Simulation summary

When VCoAs (Pnma) is calculated with LDA (remark: doubtful: it includes the strain energy of another functional's geometry), the formation energy is -0.52 eV/atom.
When Au2Ag (Cmcm) is calculated with WC (remark: doubtful: it includes the strain energy of another functional's geometry), the formation energy is -0.05 eV/atom.